Computed values

The band of the Ge-Si stretch of SiH2 bonded to Cl and Ge (mixed with the motion of the slab's own bonds; one mode per cell) at the reacting site before the step SiH2Cl* → SiH* + HCl(g) (at two bonded surface atoms (Ge-SiH2Cl and Ge-H)) on otherwise H-covered Si(110) (1.3 nm² cell) was studied in DFT (PBEsol) (remark: not checked against measurements; less sure, as it couples to atoms that were held), where its infrared intensity I⊥ (per cell, field perpendicular to the surface plane) equals 0.1 km/mol.